r²SCAN+rVV10 run on CdAsP (space group Pna21, #33) finished: density = 4.85 g/cm³, energy above competing phases = 34 meV/atom, cohesive energy = 2.77 eV/atom
r²SCAN+U+rVV10 run on Mn3WO6 (space group R-3, #148) finished: energy of formation = -2.13 eV/atom
the RPA on a reaction (on r²SCAN's orbitals) run on MoMnP (space group Pnma, #62) finished: energy given off on taking up solid S by the RPA = 2.14 eV per S atom
DFT-r2SCAN run on AgCuZnGeTe4 (space group I-4) finished: volume = 28.9 Å³/atom